DFT results

TlNbO<sub>4</sub> (P2/c, #13)
functional: DFT (r2SCAN)
elastic stiffness constant C<sub>46</sub>: -6.6 GPa

ZnFe<sub>2</sub>AsO<sub>4</sub> (C2/c, #15)
functional: r2SCAN+U
average volume per atom: 11.4 Å3/atom

Sr2AlGe (P21/m)
functional: DFT (r2SCAN)
avg. Bader charge (Sr): 1.31 e
avg. Bader charge (Al): -0.39 e
avg. Bader charge (Ge): -2.22 e

Co21Ga2B6 (Fm-3m)
functional: DFT (r2SCAN)
Co 3d orbital occupancy per atom: 7.8
mean energy of the filled cobalt 3d states measured from the Fermi level: -2.48 eV
Ga 4s orbital occupancy per atom: 1.2
mean energy of the filled gallium 4s states measured from the Fermi level: -7.56 eV
Ga 4p orbital occupancy per atom: 2.6
mean energy of the filled gallium 4p states measured from the Fermi level: -4.01 eV

BaAgZnF<sub>7</sub> (P2<sub>1</sub>/c, #14)
functional: DFT (r2SCAN)
valence-band hole effective mass at an angle of 2° to the reciprocal axis c*: 6.3 m_0
effective mass of holes at 2° to the a-axis: 50 m_0

Pd2Au6Sn (P42/mnm)
functional: DFT (r2SCAN)
density of states at the Fermi level with spin-orbit coupling: 0.35 per eV per atom

C<sub>22</sub>H<sub>30</sub>N<sub>2</sub>O<sub>12</sub> (P-1, #2)
functional: r2SCAN+rVV10
energy separation between the two highest valence bands: 0.10 eV

Li<sub>3</sub>AlGeO<sub>5</sub> (Pna2<sub>1</sub>, #33)
functional: DFT (r2SCAN)
principal component of the electric field gradient at the aluminum site: -1.21 ×10²¹ V/m²
asymmetry parameter of the electric field gradient at Al: 0.35
size of the Al NMR quadrupolar coupling C<sub>Q</sub>: 4.28 MHz
highest pure quadrupole resonance frequency of aluminum: 1.25 MHz
principal component of the electric field gradient at the germanium site: -9.60 ×10²¹ V/m²
asymmetry parameter of the electric field gradient at Ge: 0.82

CuAmBr<sub>6</sub> (C2/m, #12)
functional: r2SCAN+rVV10
theoretical E<sub>g</sub> (with SOC): 0.05 eV

Ba<sub>2</sub>LaPd<sub>9</sub> (R-3m, #166)
functional: DFT (r2SCAN)
average volume per atom: 19.9 Å3/atom

ErBiCl6 (C2)
functional: hybrid DFT (HSE06)
remark: 4f levels left out
theoretical minimum direct band gap: 5.08 eV

FrAmSe<sub>4</sub> (P4/nbm, #125)
functional: r2SCAN+rVV10
Am-projected spin moment magnitude from a calculation with spin-orbit coupling: 5.87 Bohr magnetons
total spin magnetization with SOC: 5.89 μB per formula unit